Calculated properties

Crystal  System  Theory  Remark  Result
single carbon atom substituted into the palladium lattice 3.9 Å beneath the (100) face  carbon relaxes away from the ideal site  BEEF-vdW on rescaled rev-vdW-DF2 geometries  the same calculation in rev-vdW-DF2 missed its lab check on pure metals  reaction energy for C substitution on the Pd site, consuming CH4(g) and producing 2 H2(g) and Pd(s) 2.46 eV
one Ti atom filling a single Ta vacancy 1.2 Å beneath the Si-terminated (10-12) facet of TaSi2  -  r2SCAN+rVV10 on rescaled rev-vdW-DF2 geometries  the same calculation in rev-vdW-DF2 missed its lab check on pure metals  formation energy of substitutional Ti on the Ta site (referenced to the elemental solids) -0.36 eV; segregation energy E_seg with respect to the same type of site at a depth of 4.2 Å (negative if this site is favoured) -0.19 eV
silicon incorporated substitutionally at one site in the highest atomic plane of the stepped iridium (211) surface  -  RPBE on rescaled rev-vdW-DF2 geometries  the same calculation in rev-vdW-DF2 missed its lab check on pure metals  formation energy of substitutional Si on the Ir site (referenced to the elemental solids) -1.77 eV; segregation energy E_seg with respect to the same type of site at a depth of 4.6 Å (negative if this site is favoured) -1.53 eV
single hafnium atom substituted into the ruthenium lattice 2.1 Å beneath the (0001) face  -  BEEF-vdW on rescaled rev-vdW-DF2 geometries  the same calculation in rev-vdW-DF2 missed its lab check on pure metals  formation energy of substitutional Hf on the Ru site (referenced to the elemental solids) -1.09 eV; segregation energy E_seg with respect to the same type of site at a depth of 4.2 Å (negative if this site is favoured) -0.48 eV
Ag on W's site in amorphous W4N  mean over sites  PBEsol on r2SCAN geometries  not checked against measurements; a learned potential made the glass  formation energy of the substitutional atom, bulk Ag and W references 1.56 eV
Sc in place of one Al atom 2.1 Å below the Al/Ni-terminated NiAl(110) surface  -  r2SCAN+rVV10 on rescaled rev-vdW-DF2 geometries  the same calculation in rev-vdW-DF2 missed its lab check on pure metals  formation energy of substitutional Sc on the Al site (referenced to the elemental solids) 0.61 eV; segregation energy E_seg with respect to the same type of site at a depth of 4.2 Å (negative if this site is favoured) -0.11 eV
Cu substituting for one Ru atom at a depth of 4.2 Å in Ru/Si-terminated RuSi(110) (CsCl structure)  -  BEEF-vdW on rescaled rev-vdW-DF2 geometries  the same calculation in rev-vdW-DF2 missed its lab check on pure metals  formation energy of substitutional Cu on the Ru site (referenced to the elemental solids) 2.27 eV
Si-terminated tetragonal MoSi2(112) with one Mo atom 3.1 Å below the surface replaced by Pt  -  r2SCAN+rVV10 on rescaled rev-vdW-DF2 geometries  the same calculation in rev-vdW-DF2 missed its lab check on pure metals  formation energy of substitutional Pt on the Mo site (referenced to the elemental solids) 1.13 eV; segregation energy E_seg with respect to the same type of site at a depth of 5.0 Å (negative if this site is favoured) -0.44 eV
Mo incorporated at one Si lattice site in the surface plane of NiSi(111) with mixed Ni–Si termination  axis convention b < a < c  BEEF-vdW on rescaled rev-vdW-DF2 geometries  the same calculation in rev-vdW-DF2 missed its lab check on pure metals; run without spin, though it may be magnetic; a whole plane shifted sideways, so it may depend on the slab's size; metastable, as a structure with a displaced host atom lies lower  formation energy of substitutional Mo on the Si site (referenced to the elemental solids) 2.01 eV; segregation energy E_seg with respect to the same type of site at a depth of 4.9 Å (negative if this site is favoured) -0.46 eV
Ru on Mo's site in amorphous Mo2C  mean over sites  PBEsol on r2SCAN geometries  not checked against measurements; a learned potential made the glass  formation energy of the substitutional atom, bulk Ru and Mo references 0.26 eV
substitutional Ni at the Ti site 1.8 Å below the Si-terminated C54-TiSi2(111) surface  crystal axes a, b, c in order of increasing length  rev-vdW-DF2  this method missed its lab check on pure metals; the clean surface is partly reconstructed  energy of substituting an atom from ferromagnetic solid nickel for titanium, with the removed atom going to solid titanium 1.64 eV; segregation energy E_seg with respect to the same type of site at a depth of 4.7 Å (negative if this site is favoured) -0.40 eV
amorphous TaB2 with one Ta atom replaced by Al  mean across local environments, one per site  RPBE on r2SCAN geometries  not checked against measurements; a learned potential made the glass  formation energy of the substitutional atom, bulk Al and Ta references 1.60 eV
one Ag atom filling a single Co vacancy 0.7 Å beneath the Si-terminated (111) facet of CoSi2  silver relaxes away from the ideal site  rev-vdW-DF2  this method missed its lab check on pure metals; the thin clean slab is slightly more stable with its upper planes slid  Ag_Co defect formation energy (μ_Ag from solid Ag, μ_Co from ferromagnetic bulk Co) 1.71 eV; segregation energy E_seg with respect to the same type of site at a depth of 3.8 Å (negative if this site is favoured) -1.13 eV
As in place of one Nb atom 4.6 Å below the Nb(110) surface  -  BEEF-vdW on rescaled rev-vdW-DF2 geometries  the same calculation in rev-vdW-DF2 missed its lab check on pure metals  formation energy of substitutional As at the Nb site relative to AsH3(g) − 3/2 H2(g) and Nb(s) -1.68 eV
single indium atom substituted into the copper lattice 4.1 Å beneath the (111) face  -  RPBE on rescaled rev-vdW-DF2 geometries  the same calculation in rev-vdW-DF2 missed its lab check on pure metals  formation energy of substitutional In at the Cu site relative to InH3(g) − 3/2 H2(g) and Cu(s) -1.28 eV
Si in place of one W atom 3.1 Å below the Si-terminated tetragonal WSi2(112) surface  silicon relaxes away from the ideal site  BEEF-vdW on rescaled rev-vdW-DF2 geometries  the same calculation in rev-vdW-DF2 missed its lab check on pure metals; a host atom moved far off its site  formation energy of substitutional Si on the W site (referenced to the elemental solids) 3.05 eV; segregation energy E_seg with respect to the same type of site at a depth of 5.1 Å (negative if this site is favoured) -0.57 eV
amorphous Ni55W45 with one Ni atom replaced by Ir  mean across local environments, one per site  r²SCAN  not checked against measurements; a learned potential made the glass  formation energy of the substitutional atom, bulk Ir and Ni references -0.26 eV
amorphous Cu50Zr50 with one Cu atom replaced by Ag  mean across local environments, one per site  PBEsol on r2SCAN geometries  not checked against measurements; a learned potential made the glass  formation energy of the substitutional atom, bulk Ag and Cu references 0.47 eV
substitutional B on one Al site 1.1 Å below the Al-terminated Al3Ta(110) surface  -  rev-vdW-DF2  this method missed its lab check on pure metals  formation energy of substitutional B at the Al site relative to BH3(g) − 3/2 H2(g) and Al(s) 0.97 eV; segregation energy E_seg with respect to the same type of site at a depth of 4.0 Å (negative if this site is favoured) 0.66 eV
single F impurity on a subsurface Co site 4.0 Å deep in ferromagnetic Co(0001)  -  rev-vdW-DF2  this method missed its lab check on pure metals  energy to replace cobalt with fluorine, using ferromagnetic solid cobalt and gas-phase HF minus ½ H2 as reservoirs 3.24 eV
single germanium atom substituted into the rhodium lattice 1.8 Å beneath the (100) face  -  BEEF-vdW on rescaled rev-vdW-DF2 geometries  the same calculation in rev-vdW-DF2 missed its lab check on pure metals  formation energy of substitutional Ge on the Rh site (referenced to the elemental solids) -0.83 eV; segregation energy E_seg with respect to the same type of site at a depth of 3.7 Å (negative if this site is favoured) -0.22 eV
amorphous Cu50Ta50 with one Ta atom replaced by Al  mean across local environments, one per site  r²SCAN  not checked against measurements; a learned potential made the glass; only 2 sites gave a value  formation energy of the substitutional atom, bulk Al and Ta references -0.47 eV
one Hf atom filling a single Mo vacancy 2.4 Å beneath the Si-terminated (110) facet of Mo3Si  -  BEEF-vdW on rescaled rev-vdW-DF2 geometries  the same calculation in rev-vdW-DF2 missed its lab check on pure metals  formation energy of substitutional Hf on the Mo site (referenced to the elemental solids) 0.12 eV; segregation energy E_seg with respect to the same type of site at a depth of 4.1 Å (negative if this site is favoured) 0.20 eV
single bromine atom substituted into the tungsten lattice 3.1 Å beneath the (100) face  -  rev-vdW-DF2  this method missed its lab check on pure metals  substitution energy of Br for W (Br referenced to gas-phase HBr minus ½ H2, W to solid W) 4.58 eV
Sb in place of one Ti atom 4.2 Å below the Al-terminated γ-TiAl(110) surface  indices of the four-atom cell  RPBE on rescaled rev-vdW-DF2 geometries  the same calculation in rev-vdW-DF2 missed its lab check on pure metals  formation energy of substitutional Sb at the Ti site relative to SbH3(g) − 3/2 H2(g) and Ti(s) 0.01 eV
single aluminum atom substituted into the molybdenum lattice 1.4 Å beneath the (100) face  -  r2SCAN+rVV10 on rescaled rev-vdW-DF2 geometries  the same calculation in rev-vdW-DF2 missed its lab check on pure metals  formation energy of substitutional Al on the Mo site (referenced to the elemental solids) 0.23 eV; segregation energy E_seg with respect to the same type of site at a depth of 4.6 Å (negative if this site is favoured) 0.39 eV
single F-for-Sc substitution 4.9 Å under the mixed Al–Sc termination of Al3Sc(111)  fluorine relaxes away from the ideal site  BEEF-vdW on rescaled rev-vdW-DF2 geometries  the same calculation in rev-vdW-DF2 missed its lab check on pure metals  substitution energy of F for Sc (F referenced to gas-phase HF minus ½ H2, Sc to solid Sc) 2.48 eV
amorphous Ta36Si14N50 with one Ta atom replaced by Li  mean across local environments, one per site  r²SCAN  not checked against measurements; a learned potential made the glass; only 1 site gave a value  formation energy of the substitutional atom, bulk Li and Ta references -0.47 eV
Ge incorporated at one Si lattice site in the surface plane of CoSi(100) with mixed Co–Si termination  -  RPBE on rescaled rev-vdW-DF2 geometries  the same calculation in rev-vdW-DF2 missed its lab check on pure metals; the clean slab may be magnetic  formation energy of substitutional Ge on the Si site (referenced to the elemental solids) 0.23 eV
amorphous Ru50Zr50 with one Zr atom replaced by Al  mean across local environments, one per site  PBEsol on r2SCAN geometries  not checked against measurements; a learned potential made the glass; only 1 site gave a value  formation energy of the substitutional atom, bulk Al and Zr references 0.36 eV
Rh substituting for one Al atom at a depth of 4.7 Å in Al-terminated θ-CuAl2(001)  -  r2SCAN+rVV10 on rescaled rev-vdW-DF2 geometries  the same calculation in rev-vdW-DF2 missed its lab check on pure metals  formation energy of substitutional Rh on the Al site (referenced to the elemental solids) -0.96 eV
Hf substituting for one Si atom in the outermost atomic layer of Si-terminated NbSi2(10-12)  -  rev-vdW-DF2  this method missed its lab check on pure metals  formation energy of substitutional Hf on the Si site (referenced to the elemental solids) 1.16 eV; segregation energy E_seg with respect to the same type of site at a depth of 4.1 Å (negative if this site is favoured) -0.28 eV